Formula, Symmetry, System, Functional, Remark, Result
ScAgPdIn, "F-43m, cubic", -, HSE06, -, calculated energy gap 0.0 eV
GeSn2Se6, "C2/m, monoclinic", -, rVV10, -, ΔEf -0.2 eV/atom
BaMg2S3, "Immm, orthorhombic", -, PBEsol, -, volume 23 A^3/atom
BaMgAl, "I4/mmm, tetragonal", -, WC, -, N(E) within ~0.2 eV of EF 0.716 states/eV per atom
Ti4BN3, "R-3m, rhombohedral", -, PBEsol, -, elastic stiffness coefficient c33 464.4 GPa; elastic stiffness coefficient c44 206.3 GPa; polycrystalline Poisson's ratio ν (Hill average) 0.239; vL (polycrystal) 9.730 km/s; isotropic aggregate VS 5.696 km/s; Debye temperature ΘD from the average sound velocity 881.1 K
Mg2SO, "Cmmm, orthorhombic", +5.4% shear strain between [010] and [100], PBEsol, -, strain energy per atom 1.870 meV atom⁻¹; shear stress 0.650 GPa
PbGe7, "P-4m2, tetragonal", -, GFN1-xTB (tight binding), -, N(E) within ~0.2 eV of EF 0.065 states/eV per atom; arithmetic mean of the Voigt and Reuss shear moduli 26.26 GPa; aggregate Young's modulus Y (VRH) 69.35 GPa; elastic stiffness coefficient c11 101.0 GPa; elastic stiffness coefficient c12 40.74 GPa; elastic stiffness coefficient c13 50.64 GPa
Rh2Pd3, "I4/mmm, tetragonal", -, WC, doubtful: it includes the strain energy of another functional's geometry, ΔEf 0.1 eV/atom
GaAl6Sb3As4, "C2/m, monoclinic", -, r²SCAN, without LO-TO splitting, top zone-centre optical mode 278 cm-1
Na3AgBr3I, "Pm-3m, cubic", -, PBEsol, -, CBM effective mass 0.26 m₀
Sc3Cu4Si2, P-62m, -, HSE06, -, calculated energy gap 0.0 eV
Ac4Se3STe2, Cm, -, PBEsol, -, lattice parameter a 18.00 angstrom; b-axis lattice constant 4.966 angstrom; unit-cell parameter c 8.618 angstrom; density ρ 7.030 g cm⁻³; mean distance to the closest neighbouring atom 3.069 angstrom; β (conventional cell) 118.6 °